r2SCANh predicts that tetragonal Ag₁₅AuGa₈B₈O₃₂ (space group I4̄, #82) has a calculated bandgap energy of 1.35 eV.

HSE06 predicts that SrCa3Ga4Al2O12(O2) (space group Cm) has a calculated bandgap energy of 4.62 eV.

HSE06 gives monoclinic Ba₆PdTi₂₃O₅₄ (space group Pm, #6) a calculated bandgap energy of 3.23 eV.

r²SCAN predicts that trigonal Hf₃Pt₂CuInGe₂ (space group P3m1, #156) has a calculated bandgap energy of 0.76 eV.

HSE06 with spin-orbit coupling predicts that rhombohedral KBiTe₂ (space group R3̄m, #166) has a calculated bandgap energy of 0.81 eV.

HSE06 predicts that orthorhombic Cs₂PdS (space group Cmcm, #63) has a calculated bandgap energy of 1.40 eV.

PBE0 gives Sr23HgZr4O32 (space group Cmmm) (no spin) a calculated bandgap energy of 4.18 eV.

HSE06 gives BGO (Bi₄Ge₃O₁₂) a calculated bandgap energy of 4.97 eV. As measured, it has a band gap of 4.1 eV (eulytite, 298 K, approximate value).

r²SCAN predicts that Lu2RuAl (space group Amm2) has a calculated bandgap energy of 0.00 eV.

r²SCAN predicts that tetragonal CrSnSbO₆ (space group P4₂nm, #102) has a calculated bandgap energy of 1.93 eV.

HSE06 predicts that arsenopyrite-type RuSbS has a calculated bandgap energy of 1.54 eV.

r2SCAN+U gives rhombohedral La₄MgFe₂O₁₂ (space group R3̄, #148) a calculated bandgap energy of 1.36 eV.

HSE06 gives Sc4N3H3 (space group C2/m) a calculated bandgap energy of 0.90 eV.

HSEsol predicts that monoclinic Ba₁₆Ag₁₅Sb₁₅PH (space group Cm, #8) has a calculated bandgap energy of 0.48 eV.

HSE06 predicts that monoclinic Cu₇HfTa₇TcN₁₆ (space group C2/m, #12) has a calculated bandgap energy of 1.24 eV.

DD-RSH-CAM with spin-orbit coupling predicts that chalcopyrite CdSiSb₂ has a calculated bandgap energy of 0.73 eV.